{"compound": "Bi2Na", "space_group": "Fd-3m", "method": "GGA-PBEsol", "E_f [eV per atom]": -0.1}
{"compound": "orthorhombic NiBiO3", "space_group": "Pnma", "system": "under biaxial strain of +1% in the (001) plane", "method": "CHGNet 0.3.0 (machine-learned potential)", "E_strained − E_unstrained [meV/atom]": 1.978, "average in-plane stress (σ_xx + σ_yy)/2 (tensile > 0) [GPa]": 1.490}
{"compound": "GaAgCs2Cl6", "space_group": "P-3m1", "system": "+1.6% strain applied along the [0001] axis", "method": "GGA-PBE", "a [angstrom]": 7.399, "unit-cell parameter c [angstrom]": 6.844, "density ρ [g/cm^3]": 3.357, "average distance from each atom to its closest neighbor [angstrom]": 2.708, "minimum first-shell distance around Ag [angstrom]": 2.793, "distance from Ag to its farthest first-shell neighbor [angstrom]": 2.793}
{"compound": "ordered Ge0.25Si0.75O2", "space_group": "C2", "system": "under biaxial strain of -1.2% in the (001) plane", "method": "GGA-PBEsol", "orientationally averaged effective hole mass (harmonic average) [m₀]": 2.411, "E_strained − E_unstrained [meV/atom]": 1.143, "average in-plane stress (σ_xx + σ_yy)/2 (tensile > 0) [GPa]": -0.613}
{"compound": "ordered GaP0.5As0.25Sb0.25", "space_group": "Cm", "method": "DFT-LDA", "remark": "doubtful: the gap is so narrow that the bands may be inverted", "orientationally averaged effective hole mass (harmonic average) [m₀]": 0.097}
{"compound": "Cd5HgZn2Se8", "space_group": "P3m1", "system": "+2% uniaxial strain along [0001], other dimensions held", "method": "Stillinger-Weber (force field)", "E_strained − E_unstrained [meV/atom]": 3.087, "uniaxial stress σ (positive in tension) [GPa]": 1.863}
{"compound": "Si2GeO6", "space_group": "C222", "system": "+1.6% strain applied along the [100] axis", "method": "GGA-PBEsol", "a [angstrom]": 5.225, "unit cell dimension b [angstrom]": 9.025, "unit-cell parameter c [angstrom]": 5.620, "density ρ [g/cm^3]": 2.817, "average distance from each atom to its closest neighbor [angstrom]": 1.633, "minimum first-shell distance around Si [angstrom]": 1.619}
{"compound": "4H-GeC", "space_group": "P63mc", "method": "PET-OMAD-S (machine-learned potential)", "lowest optical-branch frequency at the BZ center (negative for an imaginary mode) [cm-1]": 115.0}